According to r²SCAN, Pd9Ti12Se8S16 [R-3m, #166] has a net spin moment of 0.00 Bohr magnetons per atom.
According to r²SCAN, the (010) surface of Ca4Ni3O10 [P21/c, #14] (remark: on (010), C next to Ni, H to O) has a dissociative adsorption energy of CH4 (adjacent fragments) with the functional used in this run of -1.29 eV.